Within LDA on r²SCAN+rVV10 geometries, a slab model of the antipolar orthorhombic Pbca ZrO₂ (211) surface (free-standing, 5 cation layers) (hkl for a 10.1 × 5.3 × 5.1 Å cell, ε_biax = -3%, bare) (remark: not checked against measurements) is found to have a surface energy per unit area (mean of both faces, relative to the equally strained crystal) of 1.28 J/m2, a relative energy (unstrained monoclinic P21/c bulk taken as zero) of 399.9 meV per cation, an energy of the bulk counterpart under the same strain above the strain-free bulk P21/c phase of 57.0 meV per cation and a magnitude of the vacuum-level step across the film of 0.00 eV. The point defect Au_Si in Mo₃Si (space group Pm3̄n) (chemical potentials bounded by the elemental phases or spontaneous vacancy formation, competing compounds not considered) was studied in PBEsol on r²SCAN geometries (remark: not checked against measurements), where its dissolution energy of Au from bulk Au (Mo-rich) equals 0.49 eV and its dissolution energy of Au from bulk Au (Si-rich) equals 1.97 eV. The etch step (*Si)GeH2Cl + H(g) → *Si• + GeH3Cl(g) (H• breaking the last Ge-Si back bond, from the Ge side) on Si(111) with a single hydrogen atom chemisorbed on each first-layer silicon atom (supercell cross-section 1.15 nm²) was studied in HSE06-D3(BJ)//r²SCAN+rVV10 with a CCSD(T) cluster correction (remark: not checked against measurements), where its overall reaction energy (isolated reactants to isolated products) equals -0.68 eV, its reaction energy before product desorption (relative to isolated reactants) equals -0.96 eV and its desorption energy E_des of the volatile product equals 0.28 eV. Within HSE06 hybrid DFT, the (F_O + N_O) complex in θ-Al₂O₃ (charge +1, spin 1/2, on the O site with 3 Al at a mean 1.83 Å and the O site with 3 Al at a mean 1.79 Å, about C1 symmetry, nucleus: Al with 4 O at 1.86 to 1.99 Å and 1 N at 1.88 Å, 1.88 Å from the atom with the most spin) (remark: the isotropic part lacks core polarization) is found to have a smallest-magnitude principal component of A(²⁷Al) of -32.2 MHz, a principal ²⁷Al hyperfine coupling of second-largest magnitude of -33.3 MHz and a largest-magnitude principal value of the ²⁷Al hyperfine tensor of -34.8 MHz. Interstitial Ag in HfZrO4 (space group P21) (an ordered alloy) was studied in r2SCAN meta-GGA (remark: the guest may have taken a host atom's site), where its QTAIM charge of the Ag atom with the defect in the -1 charge state equals -0.23 e. the aqueous cleavage of the Ta-O bond of TaO(OH)2-OTaO(OH)2 (a cluster model of Ta2O5) by HF2⁻ (no further explicit waters, etchant at 1 mol/L, a path on which the metal first binds the new group) was studied in r²SCAN-D4/SMD//B3LYP-D4 (remark: this method missed its lab check; no saddle was found, so a constrained structure stands in for it; includes the metal's uptake of water; the metal may hold too few waters; with so few waters the separated reactants lie too high, so the etchant seems too reactive; forms with a further bridge, which can be much lower, were left out), where its G(TS3, Ta-O breaking) − ΣG(isolated reactants) at 25 °C equals -65.9 kJ/mol. The (N_O + N_O) complex in rutile GeO₂ (space group P4₂/mnm) (charge +1, spin 1/2, about C1 symmetry, nucleus: O with 3 Ge at 1.87 to 1.92 Å, 2.46 Å from the atom with the most spin) was studied in PBEsol on HSE06 geometries (remark: this charge is never the stable one), where its isotropic part of the ¹⁷O hyperfine tensor equals 1.16 MHz, its uniaxial hyperfine constant b of the oxygen-17 nucleus (A∥ = a + 2b) equals -13.8 MHz, its e²qQ/h for ¹⁷O equals 6.64 MHz and its Voronoi atomic spin population ρ equals 0.081 electrons. The band of the C-H stretch of CH3 bonded to O (the 3rd highest in wavenumber of 3 such; one mode per cell) at the reacting site before the step OMe* + H* → MeOH (earlier: MeOH dissociates at a bond to H) on clean (111) surface of iridium (supercell cross-section 1.0 nm²) was studied in DFT (PBEsol) (remark: not checked against measurements), where its infrared intensity per cell for polarization perpendicular to the surface equals 9.8 km/mol. A Si atom (bonded to 4 O at 1.62 to 1.63 Å; 1.8 Å from the defect's centre; 4.2 Å into the amorphous Si4O5N2 from the interface) at an N vacancy (charge 0; spin moment 1 μB; 3.0 Å into the amorphous Si4O5N2 from the interface) in a stack of Si₄O₅N₂ on (001) silicon was studied in HSE06 ΔSCF (remark: atoms' shifts narrowly missed their lab check; one small model of the interface; the mean of any spin-split line; atoms move off their sites; the frozen core made Si's shifts 12% too large in test molecules), where its change in the same atom's Si 2p binding energy on introducing the defect equals 0.16 eV. Within r²SCAN ΔSCF on r²SCAN+rVV10 geometries, an F atom (bonded to 2 Hf of the surface) of reacted SiF4 (split into F3Si (on Hf and O) and F (on Hf)) on bare m-HfO₂(001) surface (at a coverage of 0.95/nm²) (remark: its lab check passed, but had no case like this; the surface is metastable, as it has a lower form; other products may be lower) is found to have a F 1s binding energy (referenced to the vacuum level of the adsorbate-free surface, calibrated to one measured line) of 690.60 eV. Ti₄₈Al₁₂O₄₀ with an amorphous structure (melted and then quenched) was studied in DFT (PBEsol) (remark: a learned potential made the glass), where its typical Al–Al nearest-neighbor distance equals 2.62 Å, its typical nearest-neighbour distance from Al to O equals 3.03 Å, its typical nearest-neighbour distance from Al to Ti equals 2.68 Å, its typical O–O nearest-neighbor distance equals 2.53 Å, its typical nearest-neighbour distance from O to Ti equals 1.96 Å and its typical Ti–Ti nearest-neighbor distance equals 2.77 Å. The point defect Au_Al in wurtzite AlN (space group P6₃mc) (charge +2, spin 1, about C3v symmetry, nucleus: Au with 4 N at 2.07 to 2.10 Å, part of the defect, 2.09 Å from the atom with the most spin) was studied in DD-PBE0 on HSE06 geometries, where its Voronoi atomic spin population ρ equals 0.409 electrons. An O atom (bonded to 1 In and 2 Zn at 1.91 to 2.12 Å) in amorphous In-Ga-Zn oxide (In:Ga:Zn = 5:1:6) (defect-free, quenched sample 6) was studied in LAK on r²SCAN geometries (remark: such values missed their lab check; a learned potential made the glass), where its ¹⁷O NMR quadrupolar coupling parameter C_Q equals 3.21 MHz. The point defect Oᵢ in ZrB₂ (space group P6/mmm) (in 1 bar H₂O + 1 bar H₂, provided no compound precipitates) was studied in r2SCAN meta-GGA (remark: not checked against measurements), where its common logarithm of the equilibrium O-to-host atom ratio in solid solution at 100 °C equals -51.0, its common logarithm of the equilibrium O-to-host atom ratio in solid solution at 400 °C equals -29.2 and its common logarithm of the equilibrium O-to-host atom ratio in solid solution at 800 °C equals -19.0. the gas-phase oxidative addition Rh(Me-amd)(CO)2 + H2S → RhH(Me-amd)(SH)(CO)2 (Me-amd: N,N'-dimethylacetamidinate) was studied in PBE0-D3(BJ)//ωB97X-D3(BJ) (remark: the same calculation in ωB97M-V missed its lab check on transition metals' reaction enthalpies; a species has a lower, rearranged form), where its enthalpy change of the reaction at 298 K equals 9.4 kJ/mol. 3C-SiC (space group F-43m) doped with 1.5×10²¹ cm⁻³ S occupying 3.12% of the Si sites (neutral dopant in a 3m configuration, repeated periodically, cell clamped at the dopant-free r2SCAN lattice, SO coupling ignored) was studied in HSE06 on r²SCAN geometries (remark: not checked against measurements; other states lie between the host-like edges), where its calculated change in Eg with doping (host-like valence edge to host-like conduction edge) equals 0.131 eV and its calculated energy gap between the highest occupied and lowest unoccupied bands of the doped cell on the k-point mesh equals 0.766 eV.